We ran r²SCAN on orthorhombic TaRh2 [Cmcm] ((010)-plane biaxial strain: -3.6%) and found that its lattice constant a is 3.665 Å, its lattice constant b is 12.56 Å, its lattice constant c is 3.791 Å, its density is 14.72 g/cm³, its mean distance to the nearest neighbour is 2.639 Å and its shortest distance from Ta to its first shell of neighbours is 2.634 Å.